DFT results

Within PBEsol, Fe2Pt3Pd3 (space group P-4m2) (remark: doubtful: it includes the strain energy of another functional's geometry) is found to have a formation enthalpy of -0.12 eV/atom.